Simulation summary

## SSeW, two-dimensional structure
DFT (LDA) results
remark: doubtful: the cell and its end members may not have kept one structure
E_mix (reference: WSe2 and WS2 sheets of the same type): -1.606 meV/atom

## SSe5W3, two-dimensional structure
HSEsol results
remark: doubtful: it includes the strain energy of another functional's geometry
E_mix (reference: WSe2 and WS2 sheets of the same type): 0.471 meV/atom

## W3Se4S2, sheet
DFT (LDA) results
remark: doubtful: the cell and its end members may not have kept one structure
E_mix (reference: WSe2 and WS2 sheets of the same type): -2.179 meV/atom

## W3SeS5, sheet
GFN1-xTB (tight binding) results
remark: doubtful: the cell and its end members may not have kept one structure
E_mix (reference: WSe2 and WS2 sheets of the same type): -2.39 meV/atom